{"formula": "manganese ditelluride", "sg": "P-3m1", "xc": "HSE", "density [g/cm³]": 6.33, "experimental value": "MnTe2 (Pa-3): density = 6.15 g/cm³ (from lattice constant)"}
{"formula": "NaOsO3", "sg": "Pnma", "xc": "r²SCAN+rVV10", "density [g/cm³]": 8.11, "energy above competing phases [meV/atom]": 9, "cohesive energy [eV/atom]": 5.13}